non-crystalline In-Ga oxide of metal composition In:Ga = 1:5, In atom (neighbours O at 2.10, 2.10, 2.15, 2.24, 2.25 and 2.32 Å; nearest metal Ga at 2.92 Å; 4.6 Å from the defect) at interstitial H (charge 0; as H on metal; nearest metals Ga at 2.2 Å, In at 2.8 Å, Ga at 2.8 Å, Ga at 3.0 Å and Ga at 3.1 Å) by HSE06 on r²SCAN geometries (remark: a learned potential made the glass; the structure isn't a minimum in HSE06; this form is never the stable one in HSE06) → s-projected atomic spin population (PAW sphere) 0.001 electrons, p-projected spin density integrated over the atomic PAW sphere 0.001 electrons, nd↑ − nd↓ in the atom's PAW sphere 0.001 electrons
reaction Mo((CH3)3CN)2(N(CH3)2)2* + O* → Mo((CH3)3CN)2(CH3NCH2)(N(CH3)2)* + OH* on Mo(111) by optB88-vdW//rev-vdW-DF2 (remark: the same calculation in rev-vdW-DF2 missed its lab check) → barrier height from the separately adsorbed reactants 0.61 eV
amorphous indium gallium zinc oxide with an atomic ratio of In:Ga:Zn = 1:3:2, 21 non-hydroxyl O atoms (those within 4 Å of the defect) at an O vacancy holding two H (charge +2; as one H on metal and a hydroxyl; the missing O was bonded to 1 Ga and 3 Zn; nearest metals Ga at 1.7 Å, Zn at 2.1 Å, Zn at 2.2 Å, Zn at 2.7 Å and Ga at 3.0 Å) by r²SCAN (remark: not checked against measurements; a learned potential made the glass; includes a lasting rearrangement of the glass; without the cell's charged background, about 0.2 eV higher per unit of positive charge) → site-averaged initial-state O 1s CLBE shift relative to the same sites without the defect 0.19 eV
(2×2) oxygen-covered Ru(0001) surface at 1/4 monolayer coverage in hcp sites, reaction Ru(dmbd)(CO)3 → Ru(dmbd)(CO)2* + CO* (dissociative adsorption; dmbd = 2,3-dimethylbutadiene), in-plane supercell area 1.01 nm² by RPBE//r²SCAN+rVV10 (remark: r2SCAN+rVV10 missed its lab check on barriers) → forward reaction barrier from the adsorbed state 0.59 eV, ΔETS with reactants at infinite separation as reference 0.32 eV, reverse barrier 0.71 eV